formula; space group; case; theory; remark; result
Y2OsBI; P-6m2; -; PBE; -; net spin moment 0.00 μ_B/atom
CaSm₂CF₄; R3̄m; -; r2SCAN; 4f levels left out; computed band gap Eg 1.37 eV
Na₂WS₄; I4̄2m; -; r2SCAN+rVV10; -; volume 25.2 A^3/atom
CmS; Fm-3m; -; r2SCAN; -; "Wulff-averaged surface energy 0.74 J/m^2; largest {hkl} Wulff area fraction 100 %; flatness of the crystal's equilibrium form 1; elongation of the equilibrium crystal habit 1; formation energy of a 5-nanometer particle -1.992 eV/atom"
YScNi; P-62m; -; BEEF-vdW; -; net spin moment 0.00 μ_B/atom
Ra2Pd2AgTl; Cm; (10-1) surface; PET-MAD; -; "transition-state energy for N₂ dissociation (MLIP energies and geometries) 2.76 eV; MLIP energy of adjacent coadsorbed N₂ fragments (MLIP-relaxed structures) 2.26 eV"
CsLaBe4N4; P4/mbm; (001) surface; r2SCAN+rVV10; -; surface energy 0.47 J/m^2
CH₂Br₂ structure; -; -; Quantum ESPRESSO (B86bPBE-XDM); -; "lattice energy of the crystal (UL) 48.1 kJ/mol; molar volume V/n 55.5 cm³/mol; theoretical density 3.13 g/cc"
La₂Ir₃Al₃; P4/nmm; (001)-oriented surface; r2SCAN; -; work function 2.22 eV
Cs₃HF₂; I4/mmm; -; r2SCAN+rVV10; -; computed band gap Eg 3.22 eV
BaScSn; P4/nmm; -; r2SCAN; -; "largest local moment 0.47 μ_B; spontaneous magnetization 0.00 T; absolute value of the spin polarization at EF 0.0 %; magnetic energy difference ΔE = E_other − EFM (lowest-energy other order) -8 meV per magnetic atom"
Li₂CuI₃; Imm2; -; HSE06; -; computed smallest valence-to-conduction band separation at the same k-point 4.02 eV